crystal; case; theory; remark; segregation energy from the ninth atomic layer to the top atomic layer (a covered site) (negative if favourable) [eV]; segregation energy from the ninth atomic layer to the top atomic layer (a threefold site next to one anion) (negative if favourable) [eV]; segregation energy from the ninth atomic layer to the third atomic layer (negative if favourable) [eV]; segregation energy from the ninth atomic layer to the fifth atomic layer (negative if favourable) [eV]; segregation energy from the ninth atomic layer to the seventh atomic layer (negative if favourable) [eV]
H-covered GaP(001)-2×2; neutral C atom on P's site, one H on each dimer, 1.18 nm² cell; HSE06-D3(BJ)//r2SCAN+rVV10; r2SCAN+rVV10 missed its lab check; -0.94; -0.43; -0.40; -0.03; -0.09